Simulation summary

Crystal	System	Method	Remark	F 1s BE (vs. E<sub>vac</sub> of the adsorbate-free surface, one-point calibration to experiment) [eV]
bare, unpassivated (001) surface of the monoclinic polymorph of HfO<sub>2</sub>	F atom (bonded to 2 Hf of the surface; one of 3 alike) of reacted NF3 (split into N (on O) and 3 × F (on Hf)), coverage 0.95 × 10¹⁴ cm⁻²	PBEsol ΔSCF on r²SCAN+rVV10 geometries	its lab check passed, but had no case like this; the surface is metastable, as it has a lower form; other products may be lower	690.58